Computed values

Q: What does HSE give for Fr<sub>3</sub>O<sub>8</sub>RbTe<sub>2</sub> in P-3m1?
A: The calculated band gap is 4.7 eV.

Task: estimate the r²SCAN+rVV10 result for the potassium copper cadmium sulfide KCuCdS<sub>2</sub> in P2/c.
Answer: energy above the convex hull 16 meV/atom, atomisation energy per atom 3.35 eV/atom and density 3.84 g/cm3

Q: What does r²SCAN+U give for AsCoHO<sub>5</sub>Sr in P2<sub>1</sub>2<sub>1</sub>2<sub>1</sub>?
A: The electron band mass is 0.48 m_0.

Task: estimate the r²SCAN result for the bismuth fluoride BiF<sub>3</sub> in Pnma.
Answer: Bader volume averaged over Bi sites 15.7 Å^3 and Bader volume averaged over F sites 13.3 Å^3